Simulation summary

We ran GLLB-SC on MgZnSe2 (R3m, rhombohedral) and found that its m_e* is 0.16 m_0. We ran DFT-PBE on Cs2ClBr (P4mm, tetragonal) (-1.5% biaxial (001) strain at constant perpendicular cell length) and found that its m_e* is 0.34 m_0. We ran DFT-r2SCAN on YScGa2N4 (I-4, tetragonal) and found that its m_e* is 0.57 m_0. We ran DFT-PBE on Be2GaN2Cl (P-6m2, hexagonal) and found that its m_e* is 0.67 m_0. We ran DFT-PBE on SnSiO4 (P63mc, hexagonal) (using the SiGeO4 cell parameters) and found that its m_e* is 0.58 m_0. We ran DFT (LDA) on Ge4S2SeTe (Pm, monoclinic) (+2% biaxial (001) strain at constant perpendicular cell length) and found that its m_e* is 0.24 m_0. We ran PBE+D3(BJ) on Mg3Zn2O5 (I4/mmm, tetragonal) and found that its m_e* is 0.28 m_0. When InGa3P4 (Cm, monoclinic) (+2.4% (100) biaxial strain) is calculated with GLLB-SC, the m_e* is 0.15 m_0. When CdHgH3F (Amm2, orthorhombic) is calculated with PBE+D3, the m_e* is 0.32 m_0. We ran GFN1-xTB (tight binding) on MoSSe (P-6m2, hexagonal) (ε_[11-20] = -1.5%, uniaxial) and found that its m_e* is 0.82 m_0. When YGa2AlN4 (Pm) is calculated with DFT-PBEsol, the m_e* is 0.20 m_0. When ZnSiN2 (P3m1) is calculated with DFT-PBEsol, the m_e* is 0.23 m_0. We ran DFT-PBEsol on In4GaAlP6 (Cm) and found that its m_e* is 0.09 m_0. When CaBiO3 (P21/c, monoclinic) is calculated with DFT-PBEsol, the m_e* is 0.60 m_0. We ran r2SCAN+D3(BJ) on Mo4SSeTe6 (Pm, monoclinic) (ε_[010] = -1%, uniaxial) and found that its m_e* is 0.87 m_0. When rock-salt RbH (Fm-3m) (-3% biaxial strain in the (001) plane, other dimensions held) is calculated with DFT-PBEsol, the m_e* is 0.45 m_0.